Calculated properties

At the r2SCAN+rVV10 with HSE06 band edges level, rhombohedral Al2O3(01-12) covered by cubic Na2S(111), coincidence cell 2 shows a valence offset (film less substrate) of 1.98 eV and a conduction offset (film less substrate) of -2.63 eV. According to r2SCAN+rVV10 with HSE06 band edges, a fcc Cu(111)/cubic K2O(111) Schottky contact (remark: this method failed a lab check: a barrier's change between two metals on one substrate) has an electron barrier of 2.57 eV and a hole barrier of 0.647 eV. According to r2SCAN+rVV10, cubic ScSb(100) on a hexagonal CuAlO2(10-10) substrate (remark: this method failed a lab check: work of separation) has a work of separation of 0.567 J/m². According to r2SCAN+rVV10, I4/m Ti5Te4(110) on Fm-3m NaH(100) has a shortest distance across of 1.90 Å and an interface dipole of 1.41 eV. According to r2SCAN+rVV10, t-ZrO2(100) on a cubic GaN(110) substrate has a work of separation of 1.79 J/m², a shortest distance across of 1.88 Å and an interface dipole of -1.06 eV. According to r2SCAN+rVV10, tetragonal Sn(101) on a triclinic HfZrO4(110) [baddeleyite (110)] substrate has a shortest distance across of 2.16 Å and an interface dipole of 1.48 eV. According to r2SCAN+rVV10, trigonal MgI2(0001) on a hexagonal CdS(0001)B substrate, coincidence cell 2 has a work of separation of 0.319 J/m², a shortest distance across of 3.26 Å and an interface dipole of -0.601 eV. According to r2SCAN+rVV10 with HSE06 band edges, tetragonal AgLaOS(001) covered by B1 MgO(100), coincidence cell 2 has a valence offset (film less substrate) of -2.46 eV and a conduction offset (film less substrate) of 1.84 eV. At the r2SCAN+rVV10 level, B1 LaBi(100) on an orthorhombic CaB2O4(101) substrate (remark: this method failed a lab check: work of separation) shows a work of separation of 0.597 J/m². At the HSE06 with spin–orbit coupling level, the InAs0.1875Sb0.8125/InAs0.0625Sb0.9375 heterojunction on InSb(001) (remark: a layer has next to no gap) shows an electron barrier from the first layer into the second of 0.111 eV, a hole barrier from the first layer into the second of -0.0125 eV, a calculated first layer's gap of -0.130 eV and a calculated second layer's gap of -0.0314 eV. According to a dielectric-dependent hybrid with spin–orbit coupling, β-Ga2O3/β-Al0.25Ga1.75O3 on β-Al0.25Ga1.75O3(−201) (remark: this method failed a lab check: barrier for holes) has a hole barrier from the first layer into the second of -0.00447 eV. According to r2SCAN+rVV10 with HSE06 band edges, cubic BAs(111)A covered by antifluorite Na2O(111), coincidence cell 3 has a valence offset (film less substrate) of -0.685 eV and a conduction offset (film less substrate) of 1.15 eV.